PBEsol on HSE06 geometries gives C on O's site next to Mg on Hf's site in HfO2 (Pca21) (charge +1, spin 1/2, on the O site with 3 Hf at a mean 2.10 Å, about C1 symmetry, nucleus: O with 4 Hf at 2.09 to 2.29 Å, 2.59 Å from the atom with the most spin) (remark: the electron may be partly the host's own) an isotropic ¹⁷O hyperfine coupling a of -7.01 MHz, an axial ¹⁷O hyperfine coupling b (A∥ = a + 2b) of -3.44 MHz, a quadrupole coupling eQVzz/h of ¹⁷O of -1.22 MHz and a net spin on the atom (in its Voronoi cell) of 0.027 electrons.